Computed values

At the r²SCAN level, MnRh₄Zn₃ (space group Pmmm) shows a plasma frequency of 4.87 eV, a rms Fermi velocity of 4.75 ×10⁵ m/s, a resistivity times mean free path of 10.9 ×10⁻¹⁶ Ω m², a lowest plasma frequency of 4.01 eV, a highest plasma frequency of 5.69 eV and a resistivity times mean free path along best axis of 7.71 ×10⁻¹⁶ Ω m².

According to r²SCAN, Hf₅Mn₄Co (space group P4/mmm) has a plasma frequency of 3.32 eV, a rms Fermi velocity of 2.91 ×10⁵ m/s, a resistivity times mean free path of 15.0 ×10⁻¹⁶ Ω m², a lowest plasma frequency of 2.21 eV, a highest plasma frequency of 3.75 eV and a resistivity times mean free path along best axis of 11.7 ×10⁻¹⁶ Ω m².

At the r²SCAN level, Ca₂PtZn (space group P2₁/m) shows a plasma frequency of 4.27 eV, a rms Fermi velocity of 5.68 ×10⁵ m/s, a resistivity times mean free path of 16.7 ×10⁻¹⁶ Ω m², a lowest plasma frequency of 3.17 eV, a highest plasma frequency of 5.39 eV and a resistivity times mean free path along best axis of 11.0 ×10⁻¹⁶ Ω m².

According to r²SCAN, La3Mg5 (space group Cmmm) has a plasma frequency of 2.50 eV, a rms Fermi velocity of 2.95 ×10⁵ m/s, a resistivity times mean free path of 25.0 ×10⁻¹⁶ Ω m², a lowest plasma frequency of 2.05 eV, a highest plasma frequency of 3.10 eV and a resistivity times mean free path along best axis of 17.1 ×10⁻¹⁶ Ω m².

At the r²SCAN level, PdAl₄Ge (space group I4₁/amd) shows a plasma frequency of 3.92 eV, a rms Fermi velocity of 6.97 ×10⁵ m/s, a resistivity times mean free path of 23.9 ×10⁻¹⁶ Ω m², a lowest plasma frequency of 3.86 eV, a highest plasma frequency of 3.96 eV and a resistivity times mean free path along best axis of 23.3 ×10⁻¹⁶ Ω m².

According to r²SCAN, HfNiAs (space group P6̄m2) has a plasma frequency of 4.49 eV, a rms Fermi velocity of 4.49 ×10⁵ m/s, a resistivity times mean free path of 11.8 ×10⁻¹⁶ Ω m², a lowest plasma frequency of 4.23 eV, a highest plasma frequency of 4.95 eV and a resistivity times mean free path along best axis of 9.10 ×10⁻¹⁶ Ω m².

At the r²SCAN level, Ba2PdAl2 (space group R-3m) shows a plasma frequency of 3.05 eV, a rms Fermi velocity of 4.38 ×10⁵ m/s, a resistivity times mean free path of 27.2 ×10⁻¹⁶ Ω m², a lowest plasma frequency of 1.79 eV, a highest plasma frequency of 3.52 eV and a resistivity times mean free path along best axis of 22.2 ×10⁻¹⁶ Ω m².

At the r²SCAN level, Hf₂Zr₃TaN₆ (space group C2/m) shows a plasma frequency of 7.56 eV, a rms Fermi velocity of 8.63 ×10⁵ m/s, a resistivity times mean free path of 7.80 ×10⁻¹⁶ Ω m², a lowest plasma frequency of 7.13 eV, a highest plasma frequency of 8.04 eV and a resistivity times mean free path along best axis of 7.03 ×10⁻¹⁶ Ω m².

According to r²SCAN, Sc₂Ge₅ (space group Pmmn) has a plasma frequency of 4.97 eV, a rms Fermi velocity of 6.83 ×10⁵ m/s, a resistivity times mean free path of 15.0 ×10⁻¹⁶ Ω m², a lowest plasma frequency of 2.59 eV, a highest plasma frequency of 6.15 eV and a resistivity times mean free path along best axis of 10.0 ×10⁻¹⁶ Ω m².

According to r²SCAN, In₂Ga₄Bi (space group P2/m) has a plasma frequency of 8.02 eV, a rms Fermi velocity of 11.9 ×10⁵ m/s, a resistivity times mean free path of 9.61 ×10⁻¹⁶ Ω m², a lowest plasma frequency of 5.78 eV, a highest plasma frequency of 9.05 eV and a resistivity times mean free path along best axis of 7.68 ×10⁻¹⁶ Ω m².

At the r²SCAN level, HfTa₅Mn₆ (space group Cmmm) shows a plasma frequency of 4.70 eV, a rms Fermi velocity of 6.36 ×10⁵ m/s, a resistivity times mean free path of 15.2 ×10⁻¹⁶ Ω m², a lowest plasma frequency of 4.43 eV, a highest plasma frequency of 4.85 eV and a resistivity times mean free path along best axis of 14.6 ×10⁻¹⁶ Ω m².

According to r²SCAN, Ca2Rh4PdAs3 (space group P-4m2) has a plasma frequency of 3.03 eV, a rms Fermi velocity of 2.96 ×10⁵ m/s, a resistivity times mean free path of 17.0 ×10⁻¹⁶ Ω m², a lowest plasma frequency of 2.26 eV, a highest plasma frequency of 3.35 eV and a resistivity times mean free path along best axis of 14.1 ×10⁻¹⁶ Ω m².

According to r²SCAN, V5Zn (space group C2/m) has a plasma frequency of 3.73 eV, a rms Fermi velocity of 2.95 ×10⁵ m/s, a resistivity times mean free path of 11.1 ×10⁻¹⁶ Ω m², a lowest plasma frequency of 2.78 eV, a highest plasma frequency of 4.69 eV and a resistivity times mean free path along best axis of 7.28 ×10⁻¹⁶ Ω m².

According to r²SCAN, Tb₂InGe₂ (space group P4/mbm) has a plasma frequency of 3.64 eV, a rms Fermi velocity of 5.27 ×10⁵ m/s, a resistivity times mean free path of 20.3 ×10⁻¹⁶ Ω m², a lowest plasma frequency of 3.43 eV, a highest plasma frequency of 4.02 eV and a resistivity times mean free path along best axis of 16.2 ×10⁻¹⁶ Ω m².

At the r²SCAN level, Sc₂RuZn₄ (space group P4/nmm) shows a plasma frequency of 1.81 eV, a rms Fermi velocity of 4.09 ×10⁵ m/s, a resistivity times mean free path of 64.3 ×10⁻¹⁶ Ω m², a lowest plasma frequency of 1.68 eV, a highest plasma frequency of 1.87 eV and a resistivity times mean free path along best axis of 63.2 ×10⁻¹⁶ Ω m².

According to r²SCAN, Rh₅Pd (space group Cmmm) has a plasma frequency of 7.26 eV, a rms Fermi velocity of 4.41 ×10⁵ m/s, a resistivity times mean free path of 4.42 ×10⁻¹⁶ Ω m², a lowest plasma frequency of 6.73 eV, a highest plasma frequency of 7.66 eV and a resistivity times mean free path along best axis of 4.03 ×10⁻¹⁶ Ω m².

According to r²SCAN, YCoGe₃ (space group I4mm) has a plasma frequency of 3.54 eV, a rms Fermi velocity of 5.29 ×10⁵ m/s, a resistivity times mean free path of 21.7 ×10⁻¹⁶ Ω m², a lowest plasma frequency of 3.53 eV, a highest plasma frequency of 3.56 eV and a resistivity times mean free path along best axis of 18.9 ×10⁻¹⁶ Ω m².

At the r²SCAN level, GaHf₃N₂ (space group P6₃/mmc) shows a plasma frequency of 3.12 eV, a rms Fermi velocity of 3.76 ×10⁵ m/s, a resistivity times mean free path of 20.2 ×10⁻¹⁶ Ω m², a lowest plasma frequency of 2.78 eV, a highest plasma frequency of 3.28 eV and a resistivity times mean free path along best axis of 17.9 ×10⁻¹⁶ Ω m².

At the r²SCAN level, BaY2Ni4Ga2 (space group C2/m) shows a plasma frequency of 2.97 eV, a rms Fermi velocity of 2.96 ×10⁵ m/s, a resistivity times mean free path of 19.6 ×10⁻¹⁶ Ω m², a lowest plasma frequency of 2.17 eV, a highest plasma frequency of 3.96 eV and a resistivity times mean free path along best axis of 12.3 ×10⁻¹⁶ Ω m².

At the r²SCAN level, Ag2GaS3 (space group Cc) shows a plasma frequency of 2.05 eV, a rms Fermi velocity of 2.34 ×10⁵ m/s, a resistivity times mean free path of 29.9 ×10⁻¹⁶ Ω m², a lowest plasma frequency of 1.75 eV, a highest plasma frequency of 2.42 eV and a resistivity times mean free path along best axis of 20.8 ×10⁻¹⁶ Ω m².

At the r²SCAN level, Li₂ZnGa (space group F4̄3m) shows a plasma frequency of 7.46 eV, a rms Fermi velocity of 11.6 ×10⁵ m/s and a resistivity times mean free path of 10.4 ×10⁻¹⁶ Ω m².

According to r²SCAN, Ni2Ta9Se6 (space group P-62m) has a plasma frequency of 1.37 eV, a rms Fermi velocity of 2.04 ×10⁵ m/s, a resistivity times mean free path of 62.7 ×10⁻¹⁶ Ω m², a lowest plasma frequency of 0.60 eV, a highest plasma frequency of 2.21 eV and a resistivity times mean free path along best axis of 26.1 ×10⁻¹⁶ Ω m².

According to r²SCAN, TiRhIr₂ (space group P4/mmm) has a plasma frequency of 6.05 eV, a rms Fermi velocity of 5.35 ×10⁵ m/s, a resistivity times mean free path of 7.76 ×10⁻¹⁶ Ω m², a lowest plasma frequency of 5.58 eV, a highest plasma frequency of 6.28 eV and a resistivity times mean free path along best axis of 7.29 ×10⁻¹⁶ Ω m².

At the r²SCAN level, La2AuAl (space group P21/m) shows a plasma frequency of 2.34 eV, a rms Fermi velocity of 3.04 ×10⁵ m/s, a resistivity times mean free path of 30.5 ×10⁻¹⁶ Ω m², a lowest plasma frequency of 2.07 eV, a highest plasma frequency of 2.66 eV and a resistivity times mean free path along best axis of 25.1 ×10⁻¹⁶ Ω m².